Task: estimate the r²SCAN+rVV10 result for the removal of one surface atom as SiF4(g) on restructured amorphous SiO2 surface bearing OH groups following uptake of 5.5 HF per nm² (1.45 nm² cell) (remark: not checked against measurements; a rebuilt layer, which a real surface needn't reach; an upper bound; one patch of a glass that a learned potential made).
Answer: lowest removal energy found among the sites, with any ligands supplied by the surface 3.89 eV

Q: What does r²SCAN+rVV10 give for the removal of one surface atom as Cu(g) on Cu(111) + 6.1 H/nm² (adsorbed on the bare surface) (0.66 nm² cell) (remark: not checked against measurements; an upper bound)?
A: The lowest removal energy found among the sites, with any ligands supplied by the surface is 5.05 eV.

Task: estimate the RPBE//r²SCAN+rVV10 result for the removal of one surface atom as AlCl3(g) on hydroxylated α-Al2O3(0001) with 15.3 bridging OH/nm², after substitution of 15.3 OH/nm² by Cl (1.37 nm² cell) (remark: not checked against measurements; a rebuilt layer, which a real surface needn't reach; an upper bound).
Answer: lowest removal energy found among the sites, with any ligands supplied by the surface 0.07 eV

Q: What does r²SCAN+rVV10 give for the removal of one surface atom as HfF4(g) on rearranged bare monoclinic HfO2(001) after adsorption of 17.1 HF/nm² (1.05 nm² cell) (remark: not checked against measurements; a rebuilt layer, which a real surface needn't reach; an upper bound)?
A: The lowest removal energy found among the sites, with any ligands supplied by the surface is 3.14 eV.

Q: What does rev-vdW-DF2//r²SCAN+rVV10 give for the removal of one surface atom as AlH3(g) on Al(100) + 12.6 H/nm² (adsorbed on the bare surface) (1.27 nm² cell) (remark: not checked against measurements; an upper bound)?
A: The lowest removal energy found among the sites, with any ligands supplied by the surface is 1.62 eV.

Q: What does HSE06//r²SCAN+rVV10 give for the removal of one surface atom as GeO(g) on Si0.5Ge0.5(100)-(2×1):H surface (one H on each dimer atom) with 6.5 O per nm² then adsorbed (1.23 nm² cell) (remark: not checked against measurements; a rebuilt layer, which a real surface needn't reach; an upper bound; one random arrangement of the alloy)?
A: The lowest removal energy found among the sites, with any ligands supplied by the surface is 4.24 eV.

Q: What does HSE06//r²SCAN+rVV10 give for the removal of one surface atom as SiF2(g) on partially F-substituted Si(100)-(2×1):H (one H per dimer atom, 3.4 H nm⁻² exchanged for F) (1.18 nm² cell) (remark: not checked against measurements; an upper bound)?
A: The lowest removal energy found among the sites, with any ligands supplied by the surface is 5.12 eV.

Task: estimate the r²SCAN+rVV10 result for the removal of one surface atom as ZnCl2(g) on wurtzite ZnO(0001), hydroxylated at 5.6 bridging OH per nm², with Cl substituted for 3.7 OH per nm² (1.08 nm² cell) (remark: not checked against measurements; an upper bound; the polar slab has an unscreened field).
Answer: lowest removal energy found among the sites, with any ligands supplied by the surface 4.12 eV